First-principles data

r2SCAN run on Y2NiPt4Ga3 [P-4m2] finished: absorption of a small sphere in water (400 to 700 nm) = 23 μm²/μm³, absorption of a small sphere in water (700 to 1350 nm) = 5.1 μm²/μm³
r2SCAN run on MgPd2PtO6 [No. 65] finished: nearest neighbours (Pt–O) = 1.94 Å, nearest neighbours (Pd–O) = 2.02 Å, nearest neighbours (Mg–O) = 2.16 Å